Calculated properties

HSE gives HfTiSi₄C₆ [Cm] a computed energy band gap of 1.5 eV.

Experimentally, MgSe (F-43m) has a band gap of 4.0 eV (zincblende). DD-RSH-CAM predicts that zinc blende magnesium selenide has a computed energy band gap of 4.4 eV.

mBEEF gives Ca₃Fe₂PbO₉ [P-3m1] a computed energy band gap of 0.0 eV.

HSE predicts that AgAuSe [P2₁/m] has a computed energy band gap of 1.6 eV.

HSE gives Ga₂CO [R-3m] a computed energy band gap of 0.2 eV.

GW (G0W0 from r2SCAN) gives NaBrF₂ [P6₃/mmc] (at 12 GPa) a computed energy band gap of 4.6 eV.

ωB97X gives K₂MgI₄ [I4/mmm] a computed energy band gap of 7.9 eV.

r²SCAN gives La₂AgCd₃ [P-6m2] a computed energy band gap of 0.0 eV.

r²SCAN predicts that ScNb₂Si [P4/mmm] (on the lattice of ScNb2Al) has a computed energy band gap of 0.0 eV.

LAK predicts that TaVSn [Imma] (on the lattice of TaVAl) has a computed energy band gap of 0.0 eV.

HISS+SOC predicts that Ba3HfSn2O9 [P-3m1] has a computed energy band gap of 5.4 eV.

HSE gives HgGa4P4Se [R3m] (+1.5% biaxial strain in the (0001) plane) a computed energy band gap of 1.6 eV.

Experiment gives Cu2S (P21/c) a band gap of 1.2 eV (p-type). HSE06+D3(BJ) predicts that copper(I) sulfide [C2/m] has a computed energy band gap of 0.8 eV.

HSE gives BaLuO₂Cl [P4mm] a computed energy band gap of 4.7 eV.

MS-PBEl gives Ti₂NbW₃N₆ [R3] a computed energy band gap of 0.0 eV.

HISS gives Ge6SiC [P3m1] (+1.5% biaxial strain in the (0001) plane) a computed energy band gap of 0.0 eV.

LAK predicts that K₂SeCl₄ [I4/mmm] has a computed energy band gap of 2.5 eV.

GW (G0W0 from HSE06) predicts that Sr2IrH5 [I4mm] (+2.4% uniaxial strain along [001]) has a computed energy band gap of 1.9 eV.

In experiments on unstrained Hf3N4 (cubic (c-Hf3N4), I-43d), the band gap is 1.8 eV. LC-ωPBE predicts that cubic hafnium(IV) nitride (+3% uniaxial strain along [110]) has a computed energy band gap of 6.8 eV.

HSE gives NiSe [Fm-3m] (remark: doubtful: a missing or small moment may come from starting with too little spin, or none) a computed energy band gap of 0.0 eV.

DD-r2SCANH gives GaAl₂As₂Sb [I-4m2] a computed energy band gap of 1.7 eV.

Measurements on AuGa (B31) find a band gap of 0 eV (a metal, no gap). HISS predicts that AuGa [I41/amd] has a computed energy band gap of 0.0 eV.

DD-r2SCANH predicts that CsGaTe₂ [C2/c] (on the lattice of CsGaSe2) has a computed energy band gap of 2.3 eV.

HSE06+D3(BJ) predicts that TiSn3S6Te2 [P3m1] (-4.5% uniaxial strain along [11-20]) has a computed energy band gap of 0.0 eV.